Calculated properties

According to transition-state theory on optB88-vdW//r²SCAN+rVV10 (no better than guessing on published processes), the initial uptake of tricarbonyl(trimethylenemethane)ruthenium with no inhibitor on Si0.5Ge0.5(100), with OH on each dimer's Si and H on its Ge, on alternate sides of the row versus amorphous SiO2 with 4.1 OH per nm² (precursor at 10 Pa) (remark: r2SCAN+rVV10 missed its lab check on sticking probabilities; first steps on ideal surfaces, not a film's selectivity; one patch of a glass that a learned potential made; the reference surface relaxed to a lower form; the slab has a lower form; this approach missed its lab check on selectivity; uptake on hydroxylated SiGe is rough) has a log10 uptake-rate selectivity of hydroxylated SiGe over SiO2 at 150 °C of -5.3.